(100) MoSi2-type CuHf2 surface in No. 139, 7.8 Å thin film / DFT-PBEsol / vacuum work function: 3.57 eV
Au2Pd, (001)-oriented film, around 12 angstroms thick, outermost gold swapped out for copper / DFT-PBE / vacuum work function: 4.44 eV
(100) eta2-AlCu surface, 13.9 Å thin film / DFT-PBE / vacuum work function: 3.99 eV
(100) GaGeMn surface in No. 129, 9.9 Å thin film / DFT-PBEsol / vacuum work function: 4.48 eV
(10-10) hexagonal B2Re surface in No. 194, 5.0 Å thin film / DFT-PBE / vacuum work function: 4.55 eV
(100) BaGeMg surface in No. 129, 6.9 Å thin film / DFT-PBE / vacuum work function: 3.11 eV
ordered InSbSe1.5Te1.5 in No. 8, free-standing 2D crystal, thickness of 2 layers / DFT (LDA) / vacuum work function: 5.44 eV
(100) SiTi surface in No. 65, 9.0 Å thin film / DFT-PBE / vacuum work function: 3.93 eV
(001) Ba2CuO3 surface in No. 71, 12.9 Å thin film / PBEsol+U / vacuum work function: 1.75 eV
MoSSe, Ta_Mo in a sheet, on 1 of 12 sublattice sites / DFT-PBE (remark: doubtful) / vacuum work function: 5.15 eV
(100) rutile O2V surface, 11.3 Å thin film / RPBE / vacuum work function: 5.56 eV [observed: O2V (P21/c): work function 4.81 eV]
Au3Na2, (100)-oriented film, ≈7-Å-thick layer / DFT-PBE / vacuum work function: 3.99 eV